Within r2SCAN meta-GGA, ordered K0.5Na0.5PbF3 (space group P21/c, #14) is found to have a valence-band separation E_v1 − E_v2 of 0.00 eV.
the Hf-W-Au compound Hf2WAu (space group P4/mmm, #123) was studied in r2SCAN meta-GGA, where its mean imaginary part of the interband dielectric function from 800 to 2500 nm equals 28.
the Sr-Cu-In compound Sr2CuIn3 (space group Cm, #8) was studied in r2SCAN meta-GGA, where its volume equals 27 Å^3/atom.
Within r2SCAN+rVV10, the rubidium mercury bromide Rb2HgBr (space group Cmcm, #63) is found to have a Rb 4p electron count per atom (filled states) of 6.0, a centre of gravity of the occupied Rb 4p states with respect to the Fermi energy of -13.14 eV, a Hg 5d electron count per atom (filled states) of 10, a centre of gravity of the occupied Hg 5d states with respect to the Fermi energy of -7.75 eV, a Br 4p electron count per atom (filled states) of 5.8 and a centre of gravity of the occupied Br 4p states with respect to the Fermi energy of -4.78 eV.
Cs3Re4O4(PO4)3 (space group P-43m, #215) was studied in HSE06 hybrid DFT, where its maximum absolute site-projected moment within Re spheres equals 0.27 Bohr magnetons.
Within r2SCAN+rVV10, Li2AgSbBr6 (space group R3, #146) is found to have a m_h* (ab plane) of 1.6 m_0 and a hole eff. mass (c direction) of 1.5 m_0.
Within r2SCAN meta-GGA, the yttrium scandium gold carbide YSc2AuC (space group P4/mmm, #123) is found to have a C 2p electron count per atom (filled states) of 3.5 and a centre of gravity of the occupied C 2p states with respect to the Fermi energy of -2.40 eV.
Within r2SCAN meta-GGA, the Ti-V-Sn compound TiVSn (space group I4/mmm, #139) is found to have a magnetic moment per atom of 0.0 μB/atom.
Within r2SCAN meta-GGA, the bismuth copper sulfide BiCuS3 (space group Pnma, #62) is found to have an electron band mass of 0.31 m_0.
the sodium molybdenum fluoride Na3MoF7 (space group Cm, #8) was studied in r2SCAN+U, where its E_above_hull equals 1 meV/atom and its theoretical density equals 3.39 g/cm3.
WRh2Zn2 (space group Cmmm) was studied in r2SCAN meta-GGA, where its density of states at the Fermi level equals 0.42 per eV per atom.
the V-W-Cr compound V5W2Cr2 (space group P-1, #2) was studied in r2SCAN meta-GGA, where its orbital-resolved DOS at E_F for V 3d (eV⁻¹ per V atom) equals 0.98, its orbital-resolved DOS at E_F for W 5d (eV⁻¹ per W atom) equals 0.38 and its orbital-resolved DOS at E_F for Cr 3d (eV⁻¹ per Cr atom) equals 0.56.